aqueous conversion of [WO2(C2H4NO2)(OH)2]⁻ (distorted octahedral, singlet, ligand bound by 1 O on N and 1 carbonyl O, protonated at amide N) to [WO2(C2H3NO2)(OH)]⁻ (trigonal bipyramidal, singlet, ligand bound by 1 O on N and 1 carbonyl O), balanced by liquid water; ligand, in any protonation state: acetohydroxamate | LC-ωPBE-D3(BJ)/SMD//B3LYP-D4 with no outer waters (remark: not checked against measurements) | standard Gibbs energy difference (products − reactants) at 25 °C 13.8 kJ/mol
PbZrO3 [Pbam], interstitial Co | DFT-r2SCAN (remark: this charge state isn't settled) | net atomic charge of Co from Bader analysis, defect charge state +4 1.25 e
water-phase oxidation of Si-Si in the silicon model cluster SiF3-SiH3 by H2O2 with the F⁻ anion, 3 additional explicit water molecules, 1 M preassociated etchant, stepwise oxidation | ωB97M-V/SMD//B3LYP-D4 (remark: this method missed its lab check; in ωB97M-V/SMD it lies below a neighboring minimum, so is no barrier from that side) | Gibbs free energy of TS2 (Si–O bond formation and 2 H transfers) relative to the separated reactants at 25 °C 15.3 kJ/mol
CH3CH2OH(ads) → CH3CHOH(ads) + H(ads) on Ru(0001) at a CH3 precoverage of 5.9 nm⁻², surface cell area 1.02 nm² | rev-vdW-DF2 (remark: not checked against measurements) | reaction energy at infinite separation of the adsorbed species -0.03 eV